Simulation summary

| compound | space group | theory | result |
|---|---|---|---|
| C<sub>16</sub>H<sub>14</sub>Cl<sub>2</sub>N<sub>2</sub>O<sub>2</sub> | P2<sub>1</sub>/c, monoclinic | r2SCAN+rVV10 | minimum hydrogen–nitrogen bond distance d<sub>min</sub> 1.02 angstrom; minimum carbon–hydrogen bond distance d<sub>min</sub> 1.08 angstrom; minimum carbon–oxygen bond distance d<sub>min</sub> 1.23 angstrom; smallest carbon–carbon separation d<sub>min</sub> 1.39 angstrom; minimum carbon–chlorine bond distance d<sub>min</sub> 1.73 angstrom |
| Rb3 S3 Sc1 | C2/m, monoclinic | r2SCAN+rVV10 | minimum scandium–sulfur bond distance d<sub>min</sub> 2.39 angstrom; minimum rubidium–sulfur bond distance d<sub>min</sub> 3.16 angstrom |
| K3 Na2 O6 Re1 | C2/m, monoclinic | DFT (r2SCAN) | minimum rhenium–oxygen bond distance d<sub>min</sub> 1.90 angstrom; minimum sodium–oxygen bond distance d<sub>min</sub> 2.40 angstrom; minimum potassium–oxygen bond distance d<sub>min</sub> 2.57 angstrom |
| Cu1 Ge1 Ho1 | P6<sub>3</sub>/mmc, hexagonal | DFT (r2SCAN) | minimum copper–germanium bond distance d<sub>min</sub> 2.41 angstrom; minimum holmium–copper bond distance d<sub>min</sub> 3.04 angstrom |